Simulation summary

Crystal, Case, Theory, Remark, Initial-state Zn 1s core-level binding energy shift relative to the Zn average in the defect-free film [eV], Defect-induced initial-state shift in the Zn 1s binding energy of the same atom [eV]
Ga-Zn-O in the amorphous phase (Ga:Zn at. ratio 2:1), "Zn atom (bonded to 4 O; 3.22 Å from the defect) at interstitial H (charge -1; as H on metal; nearest metals Ga at 1.6 Å, Zn at 1.8 Å, Ga at 2.9 Å, Ga at 3.2 Å and Zn at 3.2 Å)", r2SCAN meta-GGA, "not checked against measurements; a learned potential made the glass; usually not the lowest form at this charge; includes a lasting rearrangement of the glass; without the cell's charged background, about 0.2 eV higher per unit of positive charge; with the core hole its sign may differ", -0.33, 0.07
amorphous Ga-Zn oxide (Ga:Zn = 1:5), "Zn atom (with a share of the trapped electrons; neighbours O at 2.05, 2.07 and 2.21 Å; nearest metal Zn at 2.50 Å; 2.33 Å from the defect) at interstitial H (charge -1; as a hydroxyl; nearest metals Zn at 2.3 Å, Zn at 2.4 Å, Ga at 2.5 Å, Zn at 2.5 Å and Zn at 2.6 Å)", r2SCAN meta-GGA, "not checked against measurements; a learned potential made the glass; it may ionize in a larger cell; metals trap two of the electrons, and in HSE06 such forms are almost never as stable as charge +1; includes a lasting rearrangement of the glass; without the cell's charged background, about 0.2 eV higher per unit of positive charge; with the core hole its sign may differ", 0.64, 0.67
"a-InGaZnO4 (low density, 5.53 g/cc)", "Zn atom (bonded to 4 O and 1 H; to 4 O without the defect; 1.88 Å from the defect) at interstitial H (charge -1; as H on metal; nearest metals Zn at 1.7 Å, Zn at 1.9 Å, Zn at 2.1 Å, Ga at 2.7 Å and Zn at 2.7 Å)", r2SCAN meta-GGA, "not checked against measurements; a learned potential made the glass; usually not the lowest form at this charge; without the cell's charged background, about 0.2 eV higher per unit of positive charge; with the core hole its sign may differ", -0.10, -0.11
"In-Ga-Zn oxide (amorphous, 5:1:6 metal atomic ratio)", "Zn atom (bonded to 4 O; 3.40 Å from the defect) at interstitial H (charge -1; as H on metal; nearest metals Ga at 1.6 Å, Ga at 2.4 Å, Zn at 2.4 Å, Zn at 2.9 Å and In at 3.2 Å)", r2SCAN meta-GGA, "not checked against measurements; a learned potential made the glass; usually not the lowest form at this charge; without the cell's charged background, about 0.2 eV higher per unit of positive charge; with the core hole its sign may differ", -0.10, -0.23
amorphous In-Ga-Zn oxide (In:Ga:Zn = 1:1:2), "Zn atom (neighbours O at 1.93, 1.93 and 2.06 Å; H at 1.71 Å; nearest metal Zn at 2.97 Å; 1.71 Å from the defect) at interstitial H (charge -1; as H on metal; nearest metals Zn at 1.7 Å, In at 1.9 Å, Zn at 3.2 Å, Ga at 3.3 Å and Ga at 3.3 Å)", r2SCAN meta-GGA, "not checked against measurements; a learned potential made the glass; usually not the lowest form at this charge; without the cell's charged background, about 0.2 eV higher per unit of positive charge; with the core hole its sign may differ", 0.27, 0.31
In-Zn-O in the amorphous phase (In:Zn at. ratio 1:1), "Zn atom (bonded to 4 O; 2.66 Å from the defect) at interstitial H (charge -1; as H on metal; nearest metals Zn at 1.6 Å, In at 1.9 Å, Zn at 2.4 Å, Zn at 2.7 Å and In at 2.8 Å)", r2SCAN meta-GGA, "not checked against measurements; a learned potential made the glass; usually not the lowest form at this charge; without the cell's charged background, about 0.2 eV higher per unit of positive charge; with the core hole its sign may differ", 0.15, 0.21
"In-Ga-Zn oxide (amorphous, 5:1:3 metal atomic ratio)", "Zn atom (bonded to 4 O; to 5 O without the defect; 3.61 Å from the defect) at interstitial H (charge -1; as H on metal; nearest metals Zn at 1.7 Å, In at 1.9 Å, In at 2.9 Å, Zn at 3.1 Å and In at 3.5 Å)", r2SCAN meta-GGA, "not checked against measurements; a learned potential made the glass; usually not the lowest form at this charge; includes a lasting rearrangement of the glass; without the cell's charged background, about 0.2 eV higher per unit of positive charge; with the core hole its sign may differ", 0.18, 0.39
"In-Ga-Zn oxide (amorphous, 1:3:2 metal atomic ratio)", "Zn atom (bonded to 4 O and 1 H; to 4 O without the defect; 2.05 Å from the defect) at interstitial H (charge -1; as H on metal; nearest metals Ga at 1.6 Å, Zn at 2.0 Å, Ga at 2.6 Å, Ga at 2.9 Å and Ga at 3.0 Å)", r2SCAN meta-GGA, "not checked against measurements; a learned potential made the glass; usually not the lowest form at this charge; without the cell's charged background, about 0.2 eV higher per unit of positive charge; with the core hole its sign may differ", -0.26, 0.10
In-Zn-O in the amorphous phase (In:Zn at. ratio 1:5), "Zn atom (bonded to 4 O; 3.33 Å from the defect) at an O vacancy (charge 0; the missing O was bonded to 1 In and 3 Zn; nearest metals Zn at 1.7 Å, Zn at 1.8 Å, Zn at 2.1 Å, In at 2.2 Å and Zn at 2.9 Å)", r2SCAN meta-GGA, not checked against measurements; a learned potential made the glass; it may ionize in a larger cell; with the core hole its sign may differ, 0.49, 0.09
In-Zn-O in the amorphous phase (In:Zn at. ratio 1:2), "Zn atom (bonded to 3 O; to 4 O without the defect; 1.74 Å from the defect) at an O vacancy (charge 0; the missing O was bonded to 1 In and 3 Zn; nearest metals In at 1.3 Å, Zn at 1.7 Å, Zn at 2.4 Å, Zn at 2.6 Å and Zn at 3.5 Å)", r2SCAN meta-GGA, not checked against measurements; a learned potential made the glass; with the core hole its sign may differ, 0.94, 0.82
"In-Ga-Zn oxide (amorphous, 2:1:1 metal atomic ratio)", "Zn atom (bonded to 5 O; to 4 O without the defect; 2.45 Å from the defect) at interstitial H (charge +1; as a hydroxyl; nearest metals Zn at 2.5 Å, Ga at 2.5 Å, In at 2.6 Å, Ga at 2.7 Å and In at 2.8 Å)", r2SCAN meta-GGA, "not checked against measurements; a learned potential made the glass; without the cell's charged background, about 0.2 eV higher per unit of positive charge; with the core hole its sign may differ", 0.18, 0.34
"In-Ga-Zn oxide (amorphous, 1:1:4 metal atomic ratio)", "Zn atom (bonded to 4 O; 3.74 Å from the defect) at an O vacancy holding one H (charge -1; as H on metal; the missing O was bonded to 4 Zn; nearest metals Zn at 1.5 Å, Zn at 1.7 Å, In at 2.1 Å, Zn at 2.7 Å and Zn at 3.3 Å)", r2SCAN meta-GGA, "not checked against measurements; a learned potential made the glass; it may ionize in a larger cell; metals trap two of the electrons, and in HSE06 such forms are almost never as stable as charge +1; without the cell's charged background, about 0.2 eV higher per unit of positive charge; with the core hole its sign may differ", 0.03, 0.01
Ga-Zn-O in the amorphous phase (Ga:Zn at. ratio 1:2), "Zn atom (bonded to 4 O; 3.92 Å from the defect) at interstitial H (charge +1; as a hydroxyl; nearest metals Ga at 2.4 Å, Zn at 2.5 Å, Zn at 2.6 Å, Ga at 2.8 Å and Zn at 3.1 Å)", r2SCAN meta-GGA, "not checked against measurements; a learned potential made the glass; without the cell's charged background, about 0.2 eV higher per unit of positive charge; with the core hole its sign may differ", 0.11, 0.06
amorphous In-Ga-Zn oxide (In:Ga:Zn = 4:2:3), "Zn atom (bonded to 4 O; 3.49 Å from the defect) at an O vacancy holding two H (charge +2; as one H on metal and a hydroxyl; the missing O was bonded to 2 In and 2 Ga; nearest metals Ga at 1.8 Å, Ga at 2.2 Å, In at 2.4 Å, In at 2.5 Å and Zn at 3.5 Å)", r2SCAN meta-GGA, "not checked against measurements; a learned potential made the glass; without the cell's charged background, about 0.2 eV higher per unit of positive charge; with the core hole its sign may differ", 0.15, -0.20
"In-Ga-Zn oxide (amorphous, 4:1:1 metal atomic ratio)", "Zn atom (bonded to 4 O; 3.36 Å from the defect) at interstitial H (charge -1; as H on metal; nearest metals In at 1.9 Å, In at 2.1 Å, In at 2.9 Å, In at 3.0 Å and Zn at 3.4 Å)", r2SCAN meta-GGA, "not checked against measurements; a learned potential made the glass; usually not the lowest form at this charge; without the cell's charged background, about 0.2 eV higher per unit of positive charge; with the core hole its sign may differ", 0.27, 0.01
amorphous In-Ga-Zn oxide (In:Ga:Zn = 1:3:6), "Zn atom (bonded to 3 O; to 4 O without the defect; 2.36 Å from the defect) at interstitial H (charge -1; as a hydroxyl; nearest metals Ga at 2.3 Å, Zn at 2.4 Å, Zn at 2.5 Å, Zn at 2.6 Å and Zn at 2.6 Å)", r2SCAN meta-GGA, "not checked against measurements; a learned potential made the glass; metals trap two of the electrons, and in HSE06 such forms are almost never as stable as charge +1; includes a lasting rearrangement of the glass; without the cell's charged background, about 0.2 eV higher per unit of positive charge; with the core hole its sign may differ", 0.38, 0.33
In-Zn-O in the amorphous phase (In:Zn at. ratio 2:1), "Zn atom (bonded to 5 O; 3.60 Å from the defect) at interstitial H (charge -1; as a hydroxyl; nearest metals Zn at 2.2 Å, In at 2.6 Å, Zn at 2.9 Å, In at 3.1 Å and In at 3.1 Å)", r2SCAN meta-GGA, "not checked against measurements; a learned potential made the glass; the structure isn't a minimum in HSE06; it may ionize in a larger cell; metals trap two of the electrons, and in HSE06 such forms are almost never as stable as charge +1; includes a lasting rearrangement of the glass; without the cell's charged background, about 0.2 eV higher per unit of positive charge; with the core hole its sign may differ", -0.04, 0.18
"In-Ga-Zn oxide (amorphous, 3:1:2 metal atomic ratio)", "Zn atom (bonded to 4 O; 3.98 Å from the defect) at interstitial H (charge -1; as H on metal; nearest metals In at 1.7 Å, Zn at 2.4 Å, Zn at 2.4 Å, Zn at 2.5 Å and In at 2.8 Å)", r2SCAN meta-GGA, "not checked against measurements; a learned potential made the glass; usually not the lowest form at this charge; without the cell's charged background, about 0.2 eV higher per unit of positive charge; with the core hole its sign may differ", 0.41, -0.04